Computed values

OFR2 predicts that S_N (site 1 of 2) in As1 In3 N2 [P3m1, no. 156] (substituted fraction x = 1/8) has a density of states within about 0.4 eV of the Fermi level of 0.153 states/eV per atom. PBEsol predicts that Si substituting for Zn in ZnV2O4 [I41/amd] (1 in 4) (remark: not the ground state; doubtful) has a density of states within about 0.4 eV of the Fermi level of 0.427 states/eV per atom, a spin polarisation near the Fermi level of 53.24 %, a net spin moment of the cell of 7.807 μB and a largest spin moment on one atom of 1.659 μB. PBEsol predicts that neutral Va_Rh in Cu1 Rh1 V6 [Pm-3, no. 200] (simulation box of 32 atoms) has a density of states within about 0.4 eV of the Fermi level of 1.193 states/eV per atom. PBEsol gives Ge substituting for Si in Co2ZnSi [Fm-3m] (1 in 8) a density of states within about 0.4 eV of the Fermi level of 0.609 states/eV per atom. PBEsol+SOC predicts that In_Al in Al2 Cu1 Mo1 [P4/mmm, no. 123] (x_In = 25%) has a density of states within about 0.4 eV of the Fermi level of 0.567 states/eV per atom, a net spin moment of the cell of 0.001 μB and a largest spin moment on one atom of 0.000 μB. HSE06 gives C2 Ge4 Si5 Sn1 [P1, no. 1] a density of states within about 0.4 eV of the Fermi level of 0.178 states/eV per atom. optB88-vdW predicts that substitutional vanadium on the Nb site in Nb2 Ni7 [C2/m, no. 12] (x_V = 25%) has a density of states within about 0.4 eV of the Fermi level of 0.957 states/eV per atom. HSE06 gives Ir substituting for Rh in LaRhNiAl2 [Cmme] (1 in 6) a density of states within about 0.4 eV of the Fermi level of 0.469 states/eV per atom.